DFT results

With r2SCAN+SOC, we obtain for electrons in BaCa2PdO5 (Immm) (remark: The undoped crystal's own electrons and holes change the coefficient by 10 μV/K or more up to 10²⁰ per cm³ at 300 K, up to 10²⁰ at 600 K and up to 10²⁰ at 900 K, and the second set's often at heavier doping and lower temperature too. Those values hang on the overlap, and on giving electrons and holes the same relaxation time. r2SCAN can close a real gap. HSE06 gives these bands a gap of 1.29 eV) a highest power factor over relaxation time (300 K) of 30 ×10¹⁰ W/(m K² s), a highest power factor over relaxation time (600 K) of 57 ×10¹⁰ W/(m K² s) and a highest power factor over relaxation time (900 K) of 67 ×10¹⁰ W/(m K² s). Calculations on yttrium gold selenide (YAuSe2) (Pmn21) with r2SCAN and r2SCAN+rVV10 yield a largest Pockels coefficient of 3.03 pm/V, a largest n3r of 83.7 pm/V and a largest n3r over the permittivity along the field of 4.00 pm/V.